Computed values

Task: estimate the r2SCAN ΔSCF result for a W atom (bonded to 1 O at 2.31 Å and 10 W at 2.58 to 3.25 Å; bonded to the added O; 2.2 Å into the electrode from the electrode's outer plane) at interstitial O (2.5 Å into the electrode from the electrode's outer plane) in a stack of monoclinic HfO2(010) between W(110) electrodes (remark: atoms' shifts narrowly missed their lab check; one small model of the interface).
Answer: W 4f7/2 core-electron binding energy (CEBE) from the Fermi level, with one-line calibration to experiment 31.34 eV and W 4f binding energy shift with respect to the average peak position within the electrode without the defect 0.32 eV

Q: What does RPBE ΔSCF on r2SCAN+rVV10 geometries give for a surface W atom (bonded to 10 W, and to C and Ru of the adsorbate; 0.1 Å above the adsorbate-free surface's top heavy atom) beside intact adsorbed RuCp2 on bare W(110) (coverage 0.88 per nm²) (remark: its lab check passed, but had no case like this; partly dissociated, with a bond stretched by over 18%)?
A: The E_B(W 4f7/2) (E_F = 0, calibrated to one experimental line) is 31.32 eV and the XPS chemical shift of W 4f7/2 from the substrate component is -0.07 eV.